Calculated properties

Crystal & Space group & Case & Theory & Remark & Result & expt. \\
\hline
ordered Sn₀.₂₅Ge₀.₇₅Te & Pmmm, orthorhombic & - & B3PW91 & - & calculated energy gap 0.5 eV & - \\
AuSbSe & C2/m, monoclinic & at 2 GPa & HSE06 & - & electronic DOS in a window of about ±0.2 eV centered on the Fermi energy 0.175 states/eV per atom & - \\
LaNiO₆Br & P312, trigonal & - & HSE06 & not the ground state; doubtful: two programs disagree under PBEsol & formation energy from the elements -1.1 eV atom⁻¹ & - \\
TaMo3Se6Te2 & Cm & -2% uniaxial strain along [100] & r²SCAN+D3(BJ) & - & longest center-to-vertex distance in the Mo coordination polyhedron 2.723 angstrom; mean strain normal to the load axis 0.247 % & - \\
Fe₃Si₄ & C2/m, monoclinic & no spin & PBEsol & - & average volume per atom 12 Å3/atom & - \\
C6F4I2 & P21/c & - & HSE06+D3 & - & calculated energy gap 4.0 eV & - \\
MnCoGa & I4mm, tetragonal & - & RPA@PBEsol & doubtful: it includes the strain energy of another functional's geometry & formation energy from the elements -0.2 eV atom⁻¹ & - \\
Pb₂ZnS₃ & Immm, orthorhombic & - & r²SCAN & - & electron effective mass m* 0.25 mₑ & - \\
Ag₅Zn₃ & P2/m, monoclinic & - & N12 & - & calculated energy gap 0.0 eV & - \\
Ta₂Mo₂S₇Te & P3m1, trigonal & +1% uniaxial strain along [1-100] & r²SCAN+D3(BJ) & - & average volume per atom 20 Å3/atom & - \\
Ti₂Mo₂C₃ & R3̄m, rhombohedral & - & MS1 & doubtful: it includes the strain energy of another functional's geometry & formation energy from the elements -0.3 eV atom⁻¹ & - \\
diindium trisulfide (In₂S₃) & R3̄c, rhombohedral & - & HSE06 & - & calculated direct gap E_g,dir 1.715 eV; hole effective mass (harmonic mean over directions) 0.666 mₑ & In2S3 (β, I41/amd): smallest direct gap = 2.0 eV (300 K, optical) \\